First-principles data

We ran DFT-HSE06 on a germanium vacancy (V_Ge) near the interface of SiO$_2$ with (001)-oriented Si$_{0.75}$Ge$_{0.25}$ biaxially strained to match silicon (4.7 Å into the Si0.75Ge0.25 from interface 2, at a site bonded to 1 Ge + 3 Si) (remark: one site in one model; the defect moves or rebonds away from this site) and found that its M$_{tot}$ (spin) for charge state -1 is 1 Bohr magnetons, its shortest Si···Si separation across the vacancy, charge state -1 is 2.42 Å and its highest Hirshfeld atomic spin density, on Si, q = -1 is 0.41 Bohr magnetons.
When a zinc dopant on a gallium site complexed with a magnesium dopant on a gallium site in GaN (net spin 1 μB at charge -1 and 0 μB at charge -2) is calculated with DFT-r2SCAN (remark: the pair isn't bound at some charges; such barriers missed their lab check, and real ones can be far lower), the classical electron capture barrier at charge -1 from the configuration coordinate diagram is 0.97 eV, the Marcus-theory energy barrier to electron capture, initial charge -1 is 1.76 eV and the Marcus barrier for hole capture in charge state -2 is 0.18 eV.